PBEsol+DMFT predicts that a (001)-oriented NbIr$_{2}$ surface (I4$_{1}$/amd) (6.0 Å thick film) has a long-time d-shell moment in the paramagnet (maximum over sites) of 0.119 μB, a maximum instantaneous local moment of a d shell of 1.715 μB and a quasiparticle mass enhancement factor m*/m$_{b}$ of 1.039.